Calculated properties

LuMgCuAs2 (P3m1, trigonal)
functional: r²SCAN+rVV10
average volume per atom: 20 Å3/atom

La7Ga16MoO36 (Cm, monoclinic)
functional: r²SCAN
average volume per atom: 13 Å3/atom

Bi11In20SbSe48 (F222)
functional: HSEsol
average volume per atom: 28 Å3/atom

chalcopyrite MgGeAs2
functional: HSE06+D3
average volume per atom: 24 Å3/atom

Ca2Ga2O5 (Pbca, orthorhombic)
functional: r²SCAN
average volume per atom: 13 Å3/atom

cubic antiperovskite Mg3SbN
functional: r²SCAN+rVV10
average volume per atom: 16 Å3/atom

OsIr7Be4Ga4 (I4mm), no spin
functional: r²SCAN
average volume per atom: 12 Å3/atom

ZnBeSi2N4 (Pc, monoclinic)
functional: HSE
average volume per atom: 9 Å3/atom